TiSnTaS₆ in Cm, No. 8; r2SCAN+D3(BJ); lattice constant a: 13.16 Å; lattice constant b: 3.479 Å; lattice constant c: 8.466 Å
MgLa7 in Fm-3m, neutral Mg-on-La antisite (next to 12 La), 32-atom cell, Mg-rich; r2SCAN+SOC; defect formation energy: -0.08 eV
VMoC in P3m1, (11-20) surface, 5.9 Å film; DFT-HSE06; density of states within about 0.2 eV of the Fermi level: 0.449 states/eV per atom
YAu₂Si₂ in I4/mmm, No. 139, Sb_Si center, 1 in 10; LAK (remark: doubtful: it includes the strain energy of another functional's geometry); substitution energy: 0.78 eV